Computed values

HfZrO₄ (space group Pc), La atom occupying a Zr lattice site, μ_tot(q = 0) = 1 μB, μ_tot(q = -1) = 0 μB; r²SCAN (remark: the same atoms are lower as another defect; such energies were too low in their lab check); Eem for electron capture at q = 0 (vertical, if radiative) 3.14 eV